First-principles data

| Compound | Symmetry | System | Method | Remark | Result | measured |
|---|---|---|---|---|---|---|
| C2FeMnO6 | R-3, #148 | substitutional B on the C site (BC), 1 in 8 | LDA+U | not the ground state | calculated largest E_g near the Fermi energy 0.813 eV; calculated electronic gap between occupied and empty levels 0.024 eV | - |
| S3Sb2 | R-3m, #166 | ultrathin sheet, 2 layers | r2SCAN+D3(BJ) | - | cleavage energy 0.31 J/m2 | - |
| AsO6PbSb(11-20) surface | P312, #149 | 5.2 Å film | DFT (PBEsol) | - | calculated bandgap energy 2.96 eV | - |
| MoN2Ti | P-3m1, #164 | - | DFT (PBE) | doubtful | density of states within about 0.2 eV of the Fermi energy 0.265 states/eV per atom | - |
| MoSe4W | P-3m1, #164 | substitutional Br on the Se site (BrSe) (site 1 of 4), 1 in 24 | PBE+D3(BJ) | - | lattice parameter a 3.273 Å; c lattice constant 25.55 Å; mean dopant–neighbour distance over the 3 closest atoms 2.631 Å; relative change in volume per atom -0.210 % | - |
| Ag3AsCa3P2 | P31m, #157 | neutral Ag vacancy (VAg), 27-atom cell, from the pure elements | DFT (PBEsol) | - | defect formation enthalpy ΔH_f 0.75 eV | - |
| Al2As4Ga3P(11-20) surface | R3m, #160 | 6.0 Å film | PBE+D3(BJ) | - | calculated minimum direct band gap 0.529 eV | - |
| AlRh3 | P63/mmc, #194 | neutral Al-on-Rh antisite (AlRh), 24-atom cell | DFT (r2SCAN) | - | average outward displacement of the defect's nearest neighbors -0.010 Å; largest host-atom relaxation distance 0.137 Å | - |
| Al4AsP3 | R3m, #160 | neutral As vacancy (VAs), 32-atom cell | DFT (r2SCAN) | doubtful | total magnetization of the cell 0.930 μB | - |
| NbW2MoS8 | Pmm2 | neutral S vacancy (next to 1 Mo and 2 W), 24-atom cell | PBE+D3(BJ) | - | density of states within about 0.4 eV of the Fermi energy 0.283 states/eV per atom | - |
| α-OSn | P4/nmm, #129 | ultrathin sheet, 2 layers | PBE+D3(BJ) | - | electron affinity (EA) 3.52 eV | OSn (P4/nmm): electron affinity = 3.8 eV (printed film about 4 nm thick, UPS) |
| AsNb2P | Cm, #8 | neutral As vacancy (VAs) (site 2 of 3), 36-atom cell, from the pure elements | DFT (PBE) | - | defect formation enthalpy ΔH_f 3.66 eV | - |